Simulation summary

Formula & Functional & Remark & n-type Schottky barrier height [eV] & p-type Schottky barrier height [eV] \\
\hline
Lu3Si5 on Si(111) & r2SCAN with HSE06 band edges & this method failed its lab check & 0.15 & 0.97 \\